DFT results

formula & space group & case & method & result & measured \\
\hline
ScZrN2 & P4/mmm & -1% uniaxial deformation along [110] & GGA-PBEsol & wavenumber of the lowest-lying optical phonon at the Brillouin zone centre (negative if imaginary) 244.1 cm⁻¹ & - \\
ScInSnAl & Pmmm & - & r²SCAN & wavenumber of the lowest-lying optical phonon at the Brillouin zone centre (negative if imaginary) 48.60 cm⁻¹ & - \\
La3Ga2 & I4/mmm & (001) biaxial strain, ε = -1.5% & GGA-PBEsol & wavenumber of the lowest-lying optical phonon at the Brillouin zone centre (negative if imaginary) 48.09 cm⁻¹ & - \\
MgZrN2 & R-3m & (0001) biaxial strain, ε = -2% & GGA-PBEsol & wavenumber of the lowest-lying optical phonon at the Brillouin zone centre (negative if imaginary) 176.0 cm⁻¹; orientation-averaged phonon thermal conductivity at 300 K 23.35 W/(m K); lattice contribution to the thermal conductivity normal to the c axis at 300 K 27.39 W/(m K); c-axis lattice thermal conductivity at 300 K 15.28 W/(m K); isotropic average of the lattice thermal conductivity tensor at 300 K in the absence of isotopic disorder 24.63 W/(m K) & - \\
YAgTe2 & P212121 & - & r²SCAN & wavenumber of the lowest-lying optical phonon at the Brillouin zone centre (negative if imaginary) 29.08 cm⁻¹ & - \\
VAl3 & Pm-3m & at 12 GPa & GGA-PBEsol & wavenumber of the lowest-lying optical phonon at the Brillouin zone centre (negative if imaginary) 284.4 cm⁻¹ & - \\
Rb4I3BrF4 & Amm2 & +0.5% uniaxial deformation along [001] & r²SCAN & wavenumber of the lowest-lying optical phonon at the Brillouin zone centre (negative if imaginary) 28.60 cm⁻¹; orientationally averaged electronic relative permittivity ε_r,∞ 2.817; directionally averaged long-wavelength refractive index 1.679 & - \\
gamma-Si3N4 & Fd-3m & - & r²SCAN & wavenumber of the lowest-lying optical phonon at the Brillouin zone centre (negative if imaginary) 319.4 cm⁻¹; orientationally averaged electronic relative permittivity ε_r,∞ 4.904; directionally averaged long-wavelength refractive index 2.215; birefringence (n_e − n_o) 0.000 & Si3N4 (amorphous): electronic permittivity = 4.2; Si3N4 (phase not stated): refractive index = 2.03 (at 589 nm) \\
Zr3NbC2N2 & P-6m2 & - & GGA-PBEsol & wavenumber of the lowest-lying optical phonon at the Brillouin zone centre (negative if imaginary) 121.0 cm⁻¹; phonon-limited basal-plane resistivity at 300 K 36.68 micro-ohm cm; c-axis resistivity due to electron-phonon scattering at 300 K 36.34 micro-ohm cm; electron-phonon coupling constant λ 0.609; electron mean free path (EMFP) at 300 K 5.308 nm & - \\
ordered Mg0.5Hg0.5Te & P-4m2 & +1% biaxial (001) strain at constant perpendicular cell length & HSE & wavenumber of the lowest-lying optical phonon at the Brillouin zone centre (negative if imaginary) 36.43 cm⁻¹ & - \\
K2Ba2BiSb & P-4m2 & (100) biaxial strain, ε = -2.25% & r²SCAN & wavenumber of the lowest-lying optical phonon at the Brillouin zone centre (negative if imaginary) 29.38 cm⁻¹; orientationally averaged electronic relative permittivity ε_r,∞ 5.806; directionally averaged long-wavelength refractive index 2.409 & - \\
BaMgAu & P-6m2 & - & GGA-PBEsol & wavenumber of the lowest-lying optical phonon at the Brillouin zone centre (negative if imaginary) 56.88 cm⁻¹ & - \\
HfAuCuAl & F-43m & - & HISS & wavenumber of the lowest-lying optical phonon at the Brillouin zone centre (negative if imaginary) 108.2 cm⁻¹ & - \\
ordered Zr0.5Hf0.5GeO4 & Immm & at 5 GPa & optB88-vdW & wavenumber of the lowest-lying optical phonon at the Brillouin zone centre (negative if imaginary) -54.75 cm⁻¹ & - \\
Sn2Cd3SSe4 & Imm2 & - & GGA-PBEsol & wavenumber of the lowest-lying optical phonon at the Brillouin zone centre (negative if imaginary) 16.18 cm⁻¹; orientationally averaged electronic relative permittivity ε_r,∞ 7.827; directionally averaged long-wavelength refractive index 2.798 & - \\
Mg3Zn3S2Se4 & Cm & +1% uniaxial deformation along [010] & GGA-PBEsol & wavenumber of the lowest-lying optical phonon at the Brillouin zone centre (negative if imaginary) 50.47 cm⁻¹ & - \\